Simulation summary

InGa2AlP4 (space group Amm2) / DFT-PBE (remark: doubtful: it includes the strain energy of another functional's geometry) / mixing enthalpy with respect to Amm2 In3AlP4 and Amm2 Ga3AlP4: 15.65 meV/atom
In2GaAlP4 (space group Pm) / DFT-PBE (remark: doubtful: it includes the strain energy of another functional's geometry) / mixing enthalpy with respect to Amm2 In3AlP4 and Amm2 Ga3AlP4: 16.91 meV/atom